DFT results

Crystal  Space group  System  Functional  Result
CdNdCsTe₃  #63  (0 1 0) surface plane  r2SCAN+rVV10  surface energy per unit area 0.28 J/m2
Ba₃NaO₂  #11  (1 0 2̄) surface plane  r2SCAN meta-GGA  WF 2.36 eV
alpha-rubidium azide  #140  (0 0 1) surface plane  r2SCAN meta-GGA  surface energy per unit area 0.27 J/m2
Ga₃BN₄  #8  -  HSE06 hybrid DFT  calculated minimum direct band gap 3.64 eV; calculated band gap with SOC 3.64 eV